{"formula": "nickel ditelluride (NiTe2)", "sg": "Pa-3, no. 205", "xc": "PBEsol", "polycrystalline longitudinal elastic wave velocity v_l [km/s]": 4.226, "transverse sound velocity v_t of the polycrystalline aggregate [km/s]": 2.219, "Θ_D (elastic) [K]": 268.0}
{"formula": "ScIrCoIn", "sg": "F-43m, no. 216", "xc": "PET-OMat-S (machine-learned potential)", "polycrystalline longitudinal elastic wave velocity v_l [km/s]": 4.735, "transverse sound velocity v_t of the polycrystalline aggregate [km/s]": 2.444, "Θ_D (elastic) [K]": 322.4}
{"formula": "WTaMo4", "sg": "Cmmm, no. 65", "xc": "PBEsol", "polycrystalline longitudinal elastic wave velocity v_l [km/s]": 5.807, "transverse sound velocity v_t of the polycrystalline aggregate [km/s]": 3.082, "Θ_D (elastic) [K]": 409.5}
{"formula": "SrCaAgAs", "sg": "F-43m, no. 216", "xc": "PBEsol", "polycrystalline longitudinal elastic wave velocity v_l [km/s]": 4.001, "transverse sound velocity v_t of the polycrystalline aggregate [km/s]": 2.309, "Θ_D (elastic) [K]": 260.5}
{"formula": "LaEuPo2", "sg": "P4/mmm, no. 123", "xc": "r²SCAN", "polycrystalline longitudinal elastic wave velocity v_l [km/s]": 3.029, "transverse sound velocity v_t of the polycrystalline aggregate [km/s]": 1.703, "Θ_D (elastic) [K]": 169.2}
{"formula": "CaAg3Si2", "sg": "Cmmm, no. 65", "xc": "PBEsol", "polycrystalline longitudinal elastic wave velocity v_l [km/s]": 4.668, "transverse sound velocity v_t of the polycrystalline aggregate [km/s]": 2.455, "Θ_D (elastic) [K]": 310.6}
{"formula": "ScPdSn", "sg": "F-43m, no. 216", "xc": "PET-OMAD-S (machine-learned potential)", "polycrystalline longitudinal elastic wave velocity v_l [km/s]": 4.139, "transverse sound velocity v_t of the polycrystalline aggregate [km/s]": 1.529, "Θ_D (elastic) [K]": 187.1}
{"formula": "MoRu3Al2", "sg": "Cmmm", "xc": "PBEsol", "polycrystalline longitudinal elastic wave velocity v_l [km/s]": 6.653, "transverse sound velocity v_t of the polycrystalline aggregate [km/s]": 3.593, "Θ_D (elastic) [K]": 499.6}
{"formula": "ordered Ba0.75Sr0.25NiSi", "sg": "I4mm, no. 107", "xc": "PBEsol", "polycrystalline longitudinal elastic wave velocity v_l [km/s]": 3.115, "transverse sound velocity v_t of the polycrystalline aggregate [km/s]": 1.833, "Θ_D (elastic) [K]": 207.2}
{"formula": "K2ZrWO6", "sg": "Fm-3m", "xc": "PET-MAD-S 1.6 (machine-learned potential)", "polycrystalline longitudinal elastic wave velocity v_l [km/s]": 7.255, "transverse sound velocity v_t of the polycrystalline aggregate [km/s]": 4.219, "Θ_D (elastic) [K]": 591.5}
{"formula": "YLuB2", "sg": "P-1, no. 2", "xc": "PBEsol", "polycrystalline longitudinal elastic wave velocity v_l [km/s]": 4.595, "transverse sound velocity v_t of the polycrystalline aggregate [km/s]": 2.806, "Θ_D (elastic) [K]": 359.5}
{"formula": "B2 ScRh", "sg": "Pm-3m, no. 221", "xc": "PBEsol", "polycrystalline longitudinal elastic wave velocity v_l [km/s]": 5.584, "transverse sound velocity v_t of the polycrystalline aggregate [km/s]": 2.854, "Θ_D (elastic) [K]": 376.3, "experimental value": "Debye temperature = 409 K (CsCl type, calorimetric, extrapolated to 0 K)"}